Simulation summary

ScCp3 adsorbed on Al/Sc-terminated Al3Sc(111) precovered with 6.9 CH3 per nm² (periodic surface cell of 2.03 square nanometres) was studied in rev-vdW-DF2, where its longest intra-adsorbate Sc-C bond length equals 2.68 Å and its longest C-C bond length in the adsorbate equals 1.42 Å.